Calculated properties

According to CHGNet 0.3.0 (machine-learned potential), MgZn3O4 in Amm2 (+2.25% uniaxial strain along [001], other dimensions held) has a total energy per atom referenced to zero strain of 2.612 meV/atom and a uniaxial stress (tension positive) of 2.924 GPa.

According to PET-OMAD-S (machine-learned potential), Ga3AlAs4 in Pmm2 (+1% biaxial strain in the (100) plane) has a total energy per atom referenced to zero strain of 1.938 meV/atom and an average in-plane normal stress (+ tensile, − compressive) of 1.340 GPa.

At the PBEsol level, hcp Zn in P63/mmc (under uniaxial strain of +2% in the [0001] direction, other dimensions fixed) (remark: doubtful) shows a Fermi-surface average of vF of 14.51 10⁵ m/s and a total energy per atom referenced to zero strain of 2.834 meV/atom.

According to PBE, NaLaZr2O6 in P4/mmm has a lattice parameter a of 4.110 angstrom, a unit cell dimension c of 8.371 angstrom, a density ρ of 5.170 g/cm^3, a mean nearest-neighbour distance of 2.227 angstrom, a shortest La–neighbor distance in the first coordination shell of 2.744 angstrom and a largest La–ligand distance in the first coordination shell of 2.907 angstrom.

At the LDA level, W2IrCo5 in Amm2 (remark: doubtful) shows a volume of 11.5 Å3/atom.

According to PBEsol, Ba2TiSnO6 in P4/mmm (remark: doubtful) has a unit cell dimension c of 8.098 angstrom.

According to LDA (VWN), PbSnO3 in Pm-3m (P = 5 GPa) has an electron effective mass of 0.27 m_0.

According to PBEsol, InAlN2 in R-3m has a volume of 10.4 Å3/atom.